LiCuInAlTe4 (I-4) (+3% uniaxial strain along [110], other dimensions held) was studied in DFT-HSE06, where its calculated direct gap Eg,dir equals 1.964 eV.

Within HSEsol+SOC, rhombohedral titanium tin platinum sulfide (TiSnPtS6) (R3, #146) ((0001)-plane biaxial strain: +1.2%) is found to have a calculated direct gap Eg,dir of 1.577 eV.

rhombohedral calcium copper silicide (Ca2Cu3Si) (R-3m, #166) was studied in DFT-PBEsol, where its density of states within about 0.2 eV of the Fermi energy equals 0.440 states/eV per atom, its shear modulus (VRH average) equals 41.72 GPa, its polycrystalline Young's modulus (Hill) equals 106.7 GPa, its elastic modulus C11 equals 141.0 GPa, its elastic modulus C12 equals 50.05 GPa and its elastic modulus C13 equals 50.99 GPa.

Measurements on CuGaS2 (I-42d) find a Debye temperature of 356 K (single crystal). chalcopyrite copper gallium sulfide was studied in DFT-r2SCAN, where its elastic modulus C44 equals 54.08 GPa, its largest normal-mode wavenumber at the simulation cell's Brillouin-zone center equals 360.4 cm⁻¹, its isotropic Poisson ratio (VRH) equals 0.305, its aggregate compressional wave velocity VP equals 5.587 km/s, its polycrystalline shear wave velocity equals 2.958 km/s and its Debye temperature (elastic) equals 371.5 K.

trigonal ordered Mg0.25Cd0.75S (P3m1, #156) was studied in DFT-HSE06 (remark: without LO-TO splitting), where its top zone-centre optical mode equals 362 cm⁻¹.

Within DFT-HSE06, Ti4PdInC2 (P-6m2) (on the lattice of Ti4CuInC2) is found to have a calculated band gap of 0.00 eV.

Within DFT-r2SCAN, rhombohedral barium lanthanum tin oxide (BaLa2SnO6) (R3, #146) (uniaxial [0001] strain of +1.5%) is found to have a calculated band gap of 3.79 eV.

Within AM05, monoclinic MnBaSO (P2_1/m, #11) (remark: doubtful: it includes the strain energy of another functional's geometry) is found to have an E_form of -1.87 eV/atom.

tetragonal Li2O (lithium oxide) (P4_2/mnm, #136) (biaxially strained by +3% in the (001) plane, cell otherwise fixed) was studied in DFT-HSE06, where its calculated direct gap Eg,dir equals 4.745 eV.

rhombohedral SrZn intermetallic (R-3m, #166) was studied in DFT-r2SCAN, where its e-ph resistivity at room temperature (I ∥ ab) equals 29.31 uOhm cm, its c-axis ρe-ph at room temperature equals 30.73 uOhm cm, its λep equals 0.423 and its electron mean free path (EMFP) at room temperature equals 6.657 nm.

Within PBEsol on HSE06 bands+SOC, rhombohedral ordered Sc0.5Al0.5N (R-3m, #166) is found to have an electron mobility (directional average, 300 K) of 435.6 cm² V⁻¹ s⁻¹, a μn (⊥ c, T = 300 K) of 484.7 cm² V⁻¹ s⁻¹, an electron mobility along the c axis at room temperature of 337.5 cm² V⁻¹ s⁻¹, a 300 K electron mobility averaged within the strain plane of 484.7 cm² V⁻¹ s⁻¹ and a μn (300 K, normal to strain plane) of 337.5 cm² V⁻¹ s⁻¹.

Within SevenNet-0 (machine-learned potential), Gd3ScO (Pm-3m) (remark: not the ground state) is found to have an E_form of -1.20 eV/atom.

PtAuAg2 (P4mm) was studied in DFT-r2SCAN, where its density of states within about 0.2 eV of the Fermi energy equals 0.357 states/eV per atom, its mean Fermi speed equals 9.138 10⁵ m/s, its ħω_p (directional average) equals 7.229 eV, its intraband plasma frequency ωp (E ∥ ab) equals 7.532 eV, its bare c-axis plasma frequency ωp,c equals 6.582 eV and its (ρλ)_avg over directions equals 9.364 10⁻¹⁶ Ω m².

Within DFT-HSE06, tetragonal LiAgAl2 intermetallic (P4/mmm, #123) (cell parameters taken from PdAgAl2) is found to have a calculated band gap of 0.00 eV.

SiF4 (I-43m) was studied in rVV10, where its calculated direct gap Eg,dir equals 8.166 eV.

tetragonal LiGaS2 (lithium thiogallate) (I-42d, #122) was studied in MS2 (remark: doubtful: it includes the strain energy of another functional's geometry), where its E_form equals -1.12 eV/atom.